Computed values

Calculations on Zr(NEtMe)4 adsorbed on W(110), with half a layer of O in threefold hollows (2×1) (molecularly adsorbed at 0.59 per nm²) with r2SCAN+rVV10 (remark: at best metastable, as a reacted form is lower in r2SCAN+rVV10) yield a net QTAIM charge of the adsorbate of 0.33 e and an adsorption-induced work function change of -1.38 eV.
Calculations on a Pca2_1 ZrO2 (001) slab in vacuum (2 cation layers) (polar axis ∥ c, double-sided H2O adsorption at 2 per 27 Å² per face) with r2SCAN+rVV10 (remark: not checked against measurements; it may have no barrier to the lower form; only metastable) yield a mean metal–OH distance for OH bonded to 2 metal atoms at the positive polar face of 2.22 Å and an average Bader charge of OH coordinated to 2 cations on the positively polarized surface of -0.70 e.
Calculations on an added F atom (bonded to 1 Hf at 2.12 Å and 1 Zr at 2.13 Å with an angle of 123°; 0.7 Å into the orthorhombic Hf0.5Zr0.5O2 from the interface) at an O vacancy with added F (charge 0; spin moment 1 μB; 0.7 Å into the orthorhombic Hf0.5Zr0.5O2 from the interface) in a stack of o-Hf0.5Zr0.5O2(100)/a-SiO2 heterostructure with HSE06 ΔSCF (remark: atoms' shifts narrowly missed their lab check; one small model of the interface; the alloy is an ordered stand-in; the mean of any spin-split line) yield a core-level F 1s binding energy (from the valence band maximum of orthorhombic Hf0.5Zr0.5O2, calibrated to one measured line) of 682.10 eV.
Calculations on the band of the O-H stretch of OH bonded to two Hf (one mode per cell) at the reacting site after the step O-H* + O-MoO2Cl* → (O)2MoO2* + HCl (earlier: MoO2Cl2 binds at O-H and loses Cl as HCl) on HfO2(-111) (monoclinic, hydroxylated, terminal OH 2.3/nm², bridging OH 2.3/nm²) (cell covering 1.3 square nanometres) with rev-vdW-DF2 (remark: not checked against measurements; other bonds also changed, which the equation doesn't show; the product may have lower forms) yield an absolute IR intensity A per cell (E-field perpendicular to the surface) of 30 km/mol.
With HSE06 ΔSCF on r2SCAN geometries, we obtain for Cd on Ga's site next to a vacancy of P in zinc-blende GaP (F-43m) (charge 0, atom: P with 3 Ga at 2.33 to 2.36 Å and 1 Cd at 2.65 Å, 2.6 Å from the defect) (remark: such values missed their lab check, which had only other elements; one k-point can split like atoms by about 0.3 eV) a ΔEB(P 2p) relative to the perfect crystal of -0.52 eV.
Calculations on hydrolytic Si–N scission mediated by aqueous H3PO4 in a Si(NHSiH3)2(NH2)-NH2 cluster representing silicon nitride (3 additional explicit water molecules, 1 M etchant, associative mechanism) with ωB97M-V/C-PCM//B3LYP-D4 (remark: this method missed its lab check; the change with temperature is unreliable; another of the molecules may react from a side branch more easily; ωB97M-V's Si-N barriers are far below those from measured etch rates) yield a log10 k (Eyring, per bond, k in s⁻¹, 80 °C, 1 M etchant) of 4.2 and a log10 k (Eyring, per bond, k in s⁻¹, 160 °C, 1 M etchant) of 5.7.
With r2SCAN+rVV10, we obtain for polar orthorhombic (Pca21) HfO2 with La on 6.25% of the cation sites and W on 3.12% of the cation sites (stress-free, one quasi-random Hf29La2WO64 cell, single domain, axis 1 the long one and 3 along the polarization as counted from fluorite) a clamped-ion e33 of 0.62 C/m², an internal-relaxation part of the piezoelectric stress coefficient e33 of -2.23 C/m² and a clamped-ion elastic stiffness C33 of 442 GPa.
With r2SCAN with half a core hole, we obtain for an O atom (neighbours Zn at 1.95 Å (which has 4 O), Zn at 1.96 Å (4 O), Ga at 1.98 Å (5 O), Zn at 2.09 Å (5 O)) in non-crystalline In–Ga–Zn oxide with [In]:[Ga]:[Zn] = 2:1:3 (quenched structure 7, no defects, broadening of 1 eV, energy axis shifted so the ZnO peak matches experiment) (remark: such values missed their lab check; a learned potential made the glass) an oxygen K-edge XAS onset (0.25 Mb cross-section threshold) of 531.72 eV, a centre of gravity of the oxygen K-edge X-ray absorption spectrum over 528–548 eV of 539.08 eV, an E_peak (O K-edge XAS, peak 1 of 6) of 533.5 eV, a photon energy of O K-edge absorption peak 2 of 6 of 536.3 eV, an energy of the 3rd of 6 peaks in the O K-edge XAS spectrum of 538.3 eV and an O K-edge XAS peak position (4th of 6 peaks) of 540.2 eV.
Calculations on a pair made of Be at a substitutional site and Al at a substitutional site in cubic diamond (C) (charge 0, spin 1/2, about Cs symmetry, nucleus: C with 4 C at 1.53 to 1.54 Å, 2.41 Å from the atom with the most spin, mean of 2 alike) with HSE06 hybrid DFT yield a carbon-13 contact hyperfine coupling of 18.3 MHz, an anisotropic ¹³C HFC A_aniso (A∥ = A_iso + 2A_aniso) of 5.09 MHz, a Voronoi spin population of the atom of 0.035 electrons, a l = 0 projected spin population in the atom's PAW sphere of 0.003 electrons and an integrated p spin density inside the atomic PAW sphere of 0.025 electrons.
With HSE06 ΔSCF on r2SCAN geometries, we obtain for an O atom (neighbours Ga at 1.85 Å (which has 4 O), Ga at 1.91 Å (3 O), Zn at 1.94 Å (4 O); 3.21 Å from the defect) at an O vacancy (charge 0; the missing O was bonded to 3 Ga; nearest metals Ga at 1.4 Å, Ga at 1.7 Å, Ga at 2.4 Å, Zn at 3.4 Å and Zn at 3.7 Å) in amorphous oxide of Ga and Zn in the atomic ratio 1:2 (remark: not checked against measurements; a learned potential made the glass; includes a lasting rearrangement of the glass) a ΔEB(O 1s) with respect to the pristine-film O average of 0.04 eV.
Calculations on an N atom (bonded to 1 H at 1.02 Å and 2 Si at 1.71 to 1.76 Å; 2.9 Å from the defect's centre; 5.6 Å into the amorphous Si3N4 from the other interface) at an N vacancy (charge +1; 3.6 Å into the amorphous Si3N4 from the interface) in a stack of Si3N4/Si(111) interface with r2SCAN ΔSCF on HSE06 geometries (remark: atoms' shifts narrowly missed their lab check; one small model of the interface; atoms move off their sites) yield a N 1s binding energy shift with respect to the same atom without the defect of 1.04 eV.
With r2SCAN+rVV10//rev-vdW-DF2, we obtain for the reaction CuI* + H* → Cu* + HI* on Al/Cu-terminated θ-CuAl2(101) (remark: the same calculation in rev-vdW-DF2 missed its lab check; only an estimate, as no saddle converged) an ETS − EIS, with the reactants adsorbed separately as the initial state of 1.98 eV.
Calculations on the band of the skeletal bend at C bonded to O and Ru (mixed with the skeletal bend at Ru bonded to C and 9 Ru; 2 modes per cell) at the reacting site before the step W(CO)5* → W(CO)4* + CO* (earlier: W(CO)6 dissociates at its bond to CO) on clean Ru(0001) surface (cell covering 1.0 square nanometres) with DFT (PBEsol) (remark: not checked against measurements) yield an absolute IR intensity A per cell (E-field perpendicular to the surface) of 0.2 km/mol.
Calculations on an O atom (bonded to 1 Ga and 2 Zn; 2.90 Å from the defect) at an O vacancy holding one H (charge +1; as H on metal; the missing O was bonded to 1 In and 2 Ga; nearest metals Ga at 1.8 Å, Ga at 1.9 Å, In at 2.4 Å, Ga at 3.2 Å and Ga at 3.5 Å) in non-crystalline In–Ga–Zn oxide with [In]:[Ga]:[Zn] = 1:4:1 with r2SCAN meta-GGA (remark: such values missed their lab check; a learned potential made the glass) yield an electric quadrupole coupling constant C_Q of the O-17 nucleus of 5.43 MHz and an electric-field-gradient (EFG) asymmetry η of 0.89.
With r2SCAN+rVV10, we obtain for the band of the rock of NH2 bonded to Hf (one mode per cell) at the reacting site after the step N-HfCl(NH2)2* + NH3 → N-Hf(NH2)3* + HCl (earlier: HfCl4 binds at N-H and loses Cl as HCl, then NH3 replaces the grafted group's Cl with NH2, releasing HCl (twice)) on β-Si3N4(0001) with 6.0 NH2/nm² and 6.0 NH/nm² (cell covering 1.5 square nanometres) (remark: such values missed their lab check in r2SCAN+rVV10; the product may have lower forms; less sure, as it couples to atoms that were held) a harmonic frequency of 635 1/cm.
Calculations on the aqueous cleavage of the Si-O bond of Si(OH)3-OSi(NH2)3 (a cluster model of silicon oxynitride) by F⁻ (3 further explicit waters, etchant at 1 mol/L, associative path) with ωB97M-V/C-PCM//B3LYP-D4 (remark: this method missed its lab check) yield a Gibbs free energy of the reactant complex relative to the separated reactants at 25 °C of 14.2 kJ/mol, a ΔG_TS1 relative to the sum of the isolated reactants (Si–F bond making, T = 25 °C) of 50.1 kJ/mol, a G(adduct intermediate) − G(separated reactants) at 25 °C of 31.6 kJ/mol, a Gibbs energy of the Si–O cleavage transition state (TS2) at 25 °C measured from the reactants at infinite separation of 58.5 kJ/mol and a relative free energy of the product complex (PC) at 25 °C, with the sum of the isolated reactants set to zero of 28.5 kJ/mol.
Calculations on a top Cd atom (originally bonded to 7 F) carrying 1 NH3 on CdF2 (111) (simulation cell with a 1.50 nm² cross-section parallel to the surface) with r2SCAN+rVV10 yield a q_Bader(Cd) of 1.46 e, a total Bader charge of the ligands of 0.17 e, an outward displacement Δz of the cadmium atom of 0.06 Å, a shortest Cd–surface bond length of 2.29 Å and a remaining surface coordination of the Cd atom, ligands excluded of 4.
Calculations on two-step (AB) thermal ALD of Pt on single-crystal Pt(111), A = PtF6, B = NH3 (doses: 10 Pa for 2 s then 100 Pa for 10 s, with 5 s purges) with a mean-field microkinetic model on rev-vdW-DF2 (worse than guessing on published processes) (remark: this model missed its lab check; saturation is unsure, as dense layers rebuild the surface; etching; that may be false, as this functional puts deposition too far uphill) yield a net areal density of Pt atoms added per cycle at 400 °C of -0.90 atoms/nm².
With r2SCAN with HSE06 band edges, we obtain for a substitutional Pb impurity at the Zn site in cubic ordered Mg0.125Zn0.875Se (F-43m) (atomically ordered alloy, substitution at the 4b Wyckoff site, 4 neighbouring Se atoms, average site–Se distance 2.47 Å) (remark: such peaks were too low in GaN) a luminescence band maximum for radiative capture of an electron by the defect with charge +1 of 1.25 eV.
Calculations on interstitial C near the interface of Al2O3 on 4H-SiC(0001) (0.7 Å into the amorphous Al2O3 from interface 1, the Si face, (0001), of 4H-SiC against Al2O3, bonded to 1 C + 3 Si at charge +2, bonded to 4 Si at charge -2) with HSE06 hybrid DFT (remark: one site in one model; includes a wider rearrangement of the stack; the defect moves or rebonds away from this site; not converged with the cell's size; its depth differs with its charge; this method missed its lab check) yield a (+2/-2) charge transition level above the VBM of 4H-SiC of 1.76 eV, an energy of the 4H-SiC CBM above the +2/-2 transition level of 1.37 eV, an ε(+2/-2) − E_VBM, a-Al2O3 of 3.35 eV and a (+2/-2) charge transition level below the CBM of amorphous Al2O3 of 2.09 eV.
Calculations on Pb-doped CaTiO3 perovskite (6 Pb replacing Ca per 8 f.u.) (one SQS realization, cell and positions fully optimized at 0 GPa, Pmm2, axes apc ≤ bpc ≤ cpc) with DFT-LDA (remark: not checked against measurements; functionals give different forms of the perovskite cell; one mode may be slightly unstable; includes local shifts around the defects) yield an average Ti polar off-centering along a of 0.000 Å, a mean Ti polar displacement ⟨ub⟩ of 0.000 Å and an average polar displacement of Ti along c of 0.294 Å.
Calculations on gaseous InCl2(NH3) (name: amminedichloroindium) with binary-encounter-Bethe (BEB) theory on G0W0 levels//ωB97X-D3(BJ) (remark: not checked against measurements) yield an incident electron energy at maximum ionization cross section of 70 eV.
With PBE0-D3(BJ), we obtain for the gas-phase reaction Y(NMe2)3 → YH(NMe2)2 + MeN=CH2 (remark: not checked against measurements; the saddle lies below the separated products) a STS − S_reactants at 298 K and 1 bar, single step of 8 J/(mol K).
Calculations on the reaction Ir(CH2CHCHCH2)(Cp)* → Ir(cyclo[CCHCHCHCH])(CH2CHCHCH2)* + H* on Ir(111) precovered with 7.4 O per nm² (1.61 nm² of surface per periodic cell) with rev-vdW-DF2 (remark: this method missed its lab check on clean surfaces' barriers) yield an Ea from the adsorbed reactant of 0.43 eV and a transition-state destabilization relative to the clean surface, both energies referenced to the gas (positive = less stable) of -0.10 eV.
With HISS + one-dimensional multiphonon theory with HSE06 coupling, we obtain for a substitutional Cd impurity at the Ti site in antiferrodistortive O3SrTi (total magnetization (μB): 1 for q = -1, 0 for q = -2) (remark: one charge is never the lowest (negative U); depends on the cell's size; may include a distortion of the host itself; such values missed their lab check badly, and real capture can be far faster) an electron trapping cross-section at 300 K, direct multiphonon mechanism, trap charge -1 before capture of 7.1e-21 cm².
Calculations on a rhenium adatom on copper (100) with transition-state theory on r2SCAN+rVV10 (remark: this method missed its lab check on barriers; functionals disagree on its spin; the prefactor is assumed, and may be tenfold off) yield a rate constant kex(25 °C) per path for exchange with a surface atom of 9.8 s⁻¹, a rate constant kex(100 °C) per path for exchange with a surface atom of 1900 s⁻¹, a rate constant kex(250 °C) per path for exchange with a surface atom of 770000 s⁻¹ and a rate constant kex(400 °C) per path for exchange with a surface atom of 2.2e+07 s⁻¹.
Calculations on a substitutional Zn impurity at the Y site in cubic O3Y2 (Ia-3) (charge -2, spin 1/2, on the Y site with 6 O at a mean 2.28 Å, about C1 symmetry, nucleus: O with 1 Zn at 2.01 Å and 3 Y at 2.23 to 2.29 Å, 2.01 Å from the atom with the most spin) with DD-PBE0 on HSE06 geometries (remark: this charge is never the stable one) yield a ¹⁷O A_iso of -57.4 MHz, an electron–nuclear dipolar coupling constant T for ¹⁷O (A∥ = A_iso + 2T) of -9.85 MHz, a ¹⁷O quadrupolar coupling constant CQ of -2.14 MHz and a Voronoi spin population of the atom of 0.071 electrons.
Calculations on an O atom (bonded to 4 Zn; 2.79 Å from the defect) at two interstitial H from a split H2 (charge 0; as one H on metal and a hydroxyl; the metals nearest to either H are Zn at 1.6 Å, Zn at 2.4 Å, Zn at 2.5 Å, In at 2.6 Å and In at 2.7 Å) in amorphous In-Zn oxide (In:Zn = 1:5) with LAK on r2SCAN geometries (remark: such values missed their lab check; a learned potential made the glass; includes a lasting rearrangement of the glass) yield an electric quadrupole coupling constant C_Q of the O-17 nucleus of -0.81 MHz.
Calculations on an Al atom (in CH3Al; bonded to C, and to N of the surface) of the adsorbed product of the step AlMe2* → AlMe* + Me* (earlier: AlMe3 monomer dissociates at its bond to Me) on bare TiN(100) surface (adsorbed at an areal density of 0.86/nm²) with r2SCAN on r2SCAN+rVV10 geometries (remark: the program warned about the relaxation's electronic state; the product may have lower forms) yield a Bader effective charge of aluminum in the ground state of 0.98 e, a net Bader charge of the core-ionized aluminum atom, core-hole charge included of 0.62 e and a Bader electrons gained by the adsorbate upon core-hole creation (overestimates the charge transfer) of 1.21.
With r2SCAN+rVV10, we obtain for Bi-substituted h-BN monolayer with an adjacent V_N, Bi on the B sublattice, free-standing (remark: depends on the cell's size; not checked against measurements) a formation energy when neutral (from solid Bi, α-B and N2 gas) of 9.66 eV.
Calculations on Si-Si bond breaking in Si(OH)2-Si by H2O with NH3 assistance, edge site, ten-atom Si cage with H termination, (100)-face cluster model, aqueous (3 additional explicit water molecules, 1 M etchant, associative mechanism) with r2SCAN-D4/SMD//B3LYP-D4 (remark: this method missed its lab check; the change with temperature is unreliable) yield a log10 k (Eyring, per bond, k in s⁻¹, 80 °C, 1 M etchant) of 5.6.
With r2SCAN meta-GGA, we obtain for an O atom (bonded to 1 In and 3 Zn; to 2 In and 2 Zn without the defect; 2.64 Å from the defect) at interstitial H (charge -1; as a hydroxyl; nearest metals Zn at 2.2 Å, Zn at 2.4 Å, Zn at 2.5 Å, In at 2.7 Å and In at 2.7 Å) in amorphous oxide of In and Zn in the atomic ratio 1:2 (remark: such values missed their lab check; a learned potential made the glass; metals trap two of the electrons, and in HSE06 such forms are almost never as stable as charge +1; includes a lasting rearrangement of the glass) an electric quadrupole coupling constant C_Q of the O-17 nucleus of 3.15 MHz and an electric-field-gradient (EFG) asymmetry η of 0.75.